Computed values

Task: estimate the r2SCAN result for MgZnSe2 (P3m1).
Answer: upper bound on the polarization switching barrier 189 meV atom⁻¹, upper bound on the polar well depth 89.5 meV atom⁻¹, upper bound on the theoretical polarization switching field 27.7 MV/cm and nonpolar reference energy per atom above the polar state 189 meV atom⁻¹

Task: estimate the r2SCAN result for Zn2BeO3 (Imm2).
Answer: upper bound on the polarization switching barrier 428 meV atom⁻¹ and nonpolar reference energy per atom above the polar state 333 meV atom⁻¹